Relaxed structures from a DFT study of these cases, among others:
- a parallel bilayer of CdI2-type ZnBr2 on GaSe in AbbA BcA stacking; sites lettered from the bottom, anions in capitals, strained to a common lattice
- a parallel bilayer of CdI2-type ZnBr2 on GaSe in AbbA CaB stacking; sites lettered from the bottom, anions in capitals, strained to a common lattice
- a parallel bilayer of CdI2-type ZnBr2 on GaSe midway between AbbA BcA and AbbA CaB stacking; sites lettered from the bottom, anions in capitals, strained to a common lattice
- a parallel bilayer of CdI2-type ZnBr2 on GaSe in AbbA AbC stacking; sites lettered from the bottom, anions in capitals, strained to a common lattice
- a parallel bilayer of CdI2-type ZnBr2 on GaSe sliding from AbbA BcA to AbbA CaB stacking; sites lettered from the bottom, anions in capitals, strained to a common lattice
- a parallel bilayer of CdI2-type ZnBr2 on GaSe with its upper layer shifted 1/6 of the cell's long diagonal from AbbA AbC stacking; sites lettered from the bottom, anions in capitals, strained to a common lattice
- a parallel bilayer of CdI2-type ZnBr2 on GaSe with its upper layer shifted 5/12 of the cell's long diagonal from AbbA AbC stacking; sites lettered from the bottom, anions in capitals, strained to a common lattice
- a parallel bilayer of CdI2-type ZnBr2 on GaSe with its upper layer shifted 7/12 of the cell's long diagonal from AbbA AbC stacking; sites lettered from the bottom, anions in capitals, strained to a common lattice

They can include metastable forms, forms that only their symmetry keeps from distorting, and reference structures, such as a clean host or a free molecule. Many lattices were held, and may come from another functional.

A free-standing sheet (2 Br, 2 Ga, 2 Se and 1 Zn atoms), relaxed in r2SCAN+rVV10:
7
Lattice="3.2398 -1.8705 0 3.2398 1.8705 0 0 0 25" pbc="T T F"
Se 0 0 6.693
Ga 2.16 0 7.861
Ga 2.16 0 10.293
Se 0 0 11.46
Br 0 0 15.374
Zn 2.16 0 16.849
Br 4.32 0 18.323

A free-standing sheet (2 Br, 2 Ga, 2 Se and 1 Zn atoms), relaxed in r2SCAN+rVV10 with the layers' lateral shift held:
7
Lattice="3.2398 -1.8705 0 3.2398 1.8705 0 0 0 25" pbc="T T F"
Se 0.009 0 6.819
Ga 2.168 0 7.987
Ga 2.153 0 10.418
Se 6.47 0 11.586
Br 1.101 0 15.232
Zn 3.228 0 16.708
Br 5.39 0 18.181

A free-standing sheet (2 Br, 2 Ga, 2 Se and 1 Zn atoms), relaxed in r2SCAN+rVV10:
7
Lattice="3.2398 -1.8705 0 3.2398 1.8705 0 0 0 25" pbc="T T F"
Se 0 0 6.996
Ga 2.16 0 8.163
Ga 2.16 0 10.595
Se 0 0 11.763
Br 2.16 0 15.084
Zn 4.32 0 16.557
Br 0 0 18.031

A free-standing sheet (2 Br, 2 Ga, 2 Se and 1 Zn atoms), relaxed in r2SCAN+rVV10 with the layers' lateral shift held:
7
Lattice="3.2398 -1.8705 0 3.2398 1.8705 0 0 0 25" pbc="T T F"
Se 6.476 0 6.963
Ga 2.157 0 8.13
Ga 2.163 0 10.562
Se 0.004 0 11.73
Br 2.685 0 15.105
Zn 4.869 0 16.579
Br 0.546 0 18.053

A free-standing sheet (2 Br, 2 Ga, 2 Se and 1 Zn atoms), relaxed in r2SCAN+rVV10 with the layers' lateral shift held:
7
Lattice="3.2398 -1.8705 0 3.2398 1.8705 0 0 0 25" pbc="T T F"
Se 6.479 0 6.94
Ga 2.159 0 8.107
Ga 2.161 0 10.539
Se 0.001 0 11.706
Br 3.233 0 15.128
Zn 5.404 0 16.602
Br 1.083 0 18.076

A free-standing sheet (2 Br, 2 Ga, 2 Se and 1 Zn atoms), relaxed in r2SCAN+rVV10 with the layers' lateral shift held:
7
Lattice="3.2398 -1.8705 0 3.2398 1.8705 0 0 0 25" pbc="T T F"
Se 0.003 0 6.962
Ga 2.162 0 8.129
Ga 2.159 0 10.561
Se 6.476 0 11.728
Br 3.782 0 15.106
Zn 5.939 0 16.58
Br 1.618 0 18.054

A free-standing sheet (2 Br, 2 Ga, 2 Se and 1 Zn atoms), relaxed in r2SCAN+rVV10:
7
Lattice="3.2398 -1.8705 0 3.2398 1.8705 0 0 0 25" pbc="T T F"
Se 0 0 6.998
Ga 2.16 0 8.165
Ga 2.16 0 10.597
Se 0 0 11.764
Br 4.32 0 15.082
Zn 0 0 16.555
Br 2.16 0 18.029

A free-standing sheet (2 Br, 2 Ga, 2 Se and 1 Zn atoms), relaxed in r2SCAN+rVV10 with the layers' lateral shift held:
7
Lattice="3.2398 -1.8705 0 3.2398 1.8705 0 0 0 25" pbc="T T F"
Se 6.472 0 6.817
Ga 2.153 0 7.985
Ga 2.166 0 10.416
Se 0.009 0 11.584
Br 5.381 0 15.235
Zn 1.091 0 16.71
Br 3.247 0 18.184

A free-standing sheet (2 Br, 2 Ga, 2 Se and 1 Zn atoms), relaxed in rev-vdW-DF2:
7
Lattice="3.2632 -1.884 0 3.2632 1.884 0 0 0 25" pbc="T T F"
Se 0 0 6.681
Ga 2.175 0 7.87
Ga 2.175 0 10.32
Se 0 0 11.511
Br 0 0 15.354
Zn 2.175 0 16.841
Br 4.351 0 18.326

A free-standing sheet (2 Br, 2 Ga, 2 Se and 1 Zn atoms), relaxed in rev-vdW-DF2 with the layers' lateral shift held:
7
Lattice="3.2632 -1.884 0 3.2632 1.884 0 0 0 25" pbc="T T F"
Se 0.011 0 6.801
Ga 2.186 0 7.991
Ga 2.167 0 10.441
Se 6.514 0 11.631
Br 1.111 0 15.22
Zn 3.256 0 16.707
Br 5.423 0 18.192

A free-standing sheet (2 Br, 2 Ga, 2 Se and 1 Zn atoms), relaxed in rev-vdW-DF2:
7
Lattice="3.2632 -1.884 0 3.2632 1.884 0 0 0 25" pbc="T T F"
Se 0 0 6.983
Ga 2.175 0 8.172
Ga 2.175 0 10.623
Se 0 0 11.813
Br 2.175 0 15.066
Zn 4.351 0 16.552
Br 0 0 18.036

A free-standing sheet (2 Br, 2 Ga, 2 Se and 1 Zn atoms), relaxed in rev-vdW-DF2 with the layers' lateral shift held:
7
Lattice="3.2632 -1.884 0 3.2632 1.884 0 0 0 25" pbc="T T F"
Se 6.522 0 6.947
Ga 2.171 0 8.137
Ga 2.18 0 10.587
Se 0.005 0 11.777
Br 2.707 0 15.09
Zn 4.899 0 16.576
Br 0.552 0 18.06

A free-standing sheet (2 Br, 2 Ga, 2 Se and 1 Zn atoms), relaxed in rev-vdW-DF2 with the layers' lateral shift held:
7
Lattice="3.2632 -1.884 0 3.2632 1.884 0 0 0 25" pbc="T T F"
Se 6.525 0 6.924
Ga 2.174 0 8.113
Ga 2.178 0 10.563
Se 0.001 0 11.753
Br 3.258 0 15.114
Zn 5.441 0 16.6
Br 1.092 0 18.084

A free-standing sheet (2 Br, 2 Ga, 2 Se and 1 Zn atoms), relaxed in rev-vdW-DF2 with the layers' lateral shift held:
7
Lattice="3.2632 -1.884 0 3.2632 1.884 0 0 0 25" pbc="T T F"
Se 0.004 0 6.948
Ga 2.179 0 8.137
Ga 2.173 0 10.587
Se 6.521 0 11.777
Br 3.809 0 15.09
Zn 5.982 0 16.576
Br 1.63 0 18.06

A free-standing sheet (2 Br, 2 Ga, 2 Se and 1 Zn atoms), relaxed in rev-vdW-DF2:
7
Lattice="3.2632 -1.884 0 3.2632 1.884 0 0 0 25" pbc="T T F"
Se 0 0 6.987
Ga 2.175 0 8.176
Ga 2.175 0 10.627
Se 0 0 11.816
Br 4.351 0 15.061
Zn 0 0 16.547
Br 2.175 0 18.031

A free-standing sheet (2 Br, 2 Ga, 2 Se and 1 Zn atoms), relaxed in rev-vdW-DF2 with the layers' lateral shift held:
7
Lattice="3.2632 -1.884 0 3.2632 1.884 0 0 0 25" pbc="T T F"
Se 6.517 0 6.798
Ga 2.166 0 7.987
Ga 2.183 0 10.438
Se 0.011 0 11.628
Br 5.421 0 15.224
Zn 1.094 0 16.711
Br 3.275 0 18.196

A free-standing sheet (2 Br, 2 Ga, 2 Se and 1 Zn atoms), relaxed in optB86b-vdW:
7
Lattice="3.2549 -1.8792 0 3.2549 1.8792 0 0 0 26" pbc="T T F"
Se 0 0 7.188
Ga 2.17 0 8.38
Ga 2.17 0 10.825
Se 0 0 12.018
Br 0 0 15.843
Zn 2.17 0 17.331
Br 4.34 0 18.817

A free-standing sheet (2 Br, 2 Ga, 2 Se and 1 Zn atoms), relaxed in optB86b-vdW with the layers' lateral shift held:
7
Lattice="3.2549 -1.8792 0 3.2549 1.8792 0 0 0 26" pbc="T T F"
Se 0.011 0 7.308
Ga 2.181 0 8.5
Ga 2.16 0 10.945
Se 6.496 0 12.138
Br 1.108 0 15.71
Zn 3.248 0 17.198
Br 5.409 0 18.683

A free-standing sheet (2 Br, 2 Ga, 2 Se and 1 Zn atoms), relaxed in optB86b-vdW:
7
Lattice="3.2549 -1.8792 0 3.2549 1.8792 0 0 0 26" pbc="T T F"
Se 0 0 7.48
Ga 2.17 0 8.672
Ga 2.17 0 11.117
Se 0 0 12.311
Br 2.17 0 15.568
Zn 4.34 0 17.055
Br 0 0 18.54

A free-standing sheet (2 Br, 2 Ga, 2 Se and 1 Zn atoms), relaxed in optB86b-vdW with the layers' lateral shift held:
7
Lattice="3.2549 -1.8792 0 3.2549 1.8792 0 0 0 26" pbc="T T F"
Se 6.504 0 7.453
Ga 2.165 0 8.645
Ga 2.175 0 11.09
Se 0.006 0 12.283
Br 2.699 0 15.582
Zn 4.887 0 17.068
Br 0.551 0 18.553

A free-standing sheet (2 Br, 2 Ga, 2 Se and 1 Zn atoms), relaxed in optB86b-vdW with the layers' lateral shift held:
7
Lattice="3.2549 -1.8792 0 3.2549 1.8792 0 0 0 26" pbc="T T F"
Se 6.508 0 7.421
Ga 2.168 0 8.613
Ga 2.172 0 11.059
Se 0.001 0 12.252
Br 3.249 0 15.615
Zn 5.427 0 17.102
Br 1.089 0 18.588

A free-standing sheet (2 Br, 2 Ga, 2 Se and 1 Zn atoms), relaxed in optB86b-vdW with the layers' lateral shift held:
7
Lattice="3.2549 -1.8792 0 3.2549 1.8792 0 0 0 26" pbc="T T F"
Se 0.004 0 7.453
Ga 2.174 0 8.645
Ga 2.167 0 11.09
Se 6.504 0 12.283
Br 3.799 0 15.582
Zn 5.967 0 17.068
Br 1.626 0 18.553

A free-standing sheet (2 Br, 2 Ga, 2 Se and 1 Zn atoms), relaxed in optB86b-vdW:
7
Lattice="3.2549 -1.8792 0 3.2549 1.8792 0 0 0 26" pbc="T T F"
Se 0 0 7.483
Ga 2.17 0 8.675
Ga 2.17 0 11.12
Se 0 0 12.312
Br 4.34 0 15.565
Zn 0 0 17.052
Br 2.17 0 18.536

A free-standing sheet (2 Br, 2 Ga, 2 Se and 1 Zn atoms), relaxed in optB86b-vdW with the layers' lateral shift held:
7
Lattice="3.2549 -1.8792 0 3.2549 1.8792 0 0 0 26" pbc="T T F"
Se 6.499 0 7.304
Ga 2.16 0 8.496
Ga 2.178 0 10.942
Se 0.012 0 12.134
Br 5.406 0 15.715
Zn 1.091 0 17.203
Br 3.267 0 18.688

A free-standing sheet (2 Br, 2 Ga, 2 Se and 1 Zn atoms), relaxed in LDA:
7
Lattice="3.1922 -1.843 0 3.1922 1.843 0 0 0 25" pbc="T T F"
Se 0 0 6.774
Ga 2.128 0 7.951
Ga 2.128 0 10.353
Se 0 0 11.531
Br 0 0 15.323
Zn 2.128 0 16.776
Br 4.256 0 18.226

A free-standing sheet (2 Br, 2 Ga, 2 Se and 1 Zn atoms), relaxed in LDA with the layers' lateral shift held:
7
Lattice="3.1922 -1.843 0 3.1922 1.843 0 0 0 25" pbc="T T F"
Se 0.007 0 6.897
Ga 2.135 0 8.074
Ga 2.123 0 10.476
Se 6.377 0 11.654
Br 1.078 0 15.184
Zn 3.188 0 16.637
Br 5.311 0 18.087

A free-standing sheet (2 Br, 2 Ga, 2 Se and 1 Zn atoms), relaxed in LDA:
7
Lattice="3.1922 -1.843 0 3.1922 1.843 0 0 0 25" pbc="T T F"
Se 0 0 7.097
Ga 2.128 0 8.273
Ga 2.128 0 10.676
Se 0 0 11.855
Br 2.128 0 15.001
Zn 4.256 0 16.453
Br 0 0 17.903

A free-standing sheet (2 Br, 2 Ga, 2 Se and 1 Zn atoms), relaxed in LDA with the layers' lateral shift held:
7
Lattice="3.1922 -1.843 0 3.1922 1.843 0 0 0 25" pbc="T T F"
Se 6.38 0 7.059
Ga 2.124 0 8.235
Ga 2.132 0 10.638
Se 0.004 0 11.817
Br 2.65 0 15.029
Zn 4.792 0 16.482
Br 0.539 0 17.932

A free-standing sheet (2 Br, 2 Ga, 2 Se and 1 Zn atoms), relaxed in LDA with the layers' lateral shift held:
7
Lattice="3.1922 -1.843 0 3.1922 1.843 0 0 0 25" pbc="T T F"
Se 6.383 0 7.034
Ga 2.126 0 8.211
Ga 2.131 0 10.614
Se 0.001 0 11.792
Br 3.187 0 15.055
Zn 5.322 0 16.508
Br 1.068 0 17.957

A free-standing sheet (2 Br, 2 Ga, 2 Se and 1 Zn atoms), relaxed in LDA with the layers' lateral shift held:
7
Lattice="3.1922 -1.843 0 3.1922 1.843 0 0 0 25" pbc="T T F"
Se 0.003 0 7.056
Ga 2.131 0 8.233
Ga 2.127 0 10.635
Se 6.381 0 11.814
Br 3.725 0 15.033
Zn 5.852 0 16.486
Br 1.596 0 17.936

A free-standing sheet (2 Br, 2 Ga, 2 Se and 1 Zn atoms), relaxed in LDA:
7
Lattice="3.1922 -1.843 0 3.1922 1.843 0 0 0 25" pbc="T T F"
Se 0 0 7.098
Ga 2.128 0 8.275
Ga 2.128 0 10.677
Se 0 0 11.855
Br 4.256 0 15
Zn 0 0 16.452
Br 2.128 0 17.902

A free-standing sheet (2 Br, 2 Ga, 2 Se and 1 Zn atoms), relaxed in LDA with the layers' lateral shift held:
7
Lattice="3.1922 -1.843 0 3.1922 1.843 0 0 0 25" pbc="T T F"
Se 6.379 0 6.893
Ga 2.123 0 8.07
Ga 2.132 0 10.472
Se 0.007 0 11.65
Br 5.311 0 15.189
Zn 1.067 0 16.642
Br 3.198 0 18.092

A free-standing sheet (2 Br, 2 Ga, 2 Se and 1 Zn atoms), relaxed in r2SCAN+rVV10 with the layers' lateral shift held:
7
Lattice="3.2398 -1.8705 0 3.2398 1.8705 0 0 0 25" pbc="T T F"
Se 3.239 1.862 6.885
Ga 2.159 -0.008 8.052
Ga 2.161 0.006 10.484
Se 3.241 -1.86 11.651
Br 3.234 0.455 15.183
Zn 5.403 0.471 16.658
Br 1.082 0.477 18.131
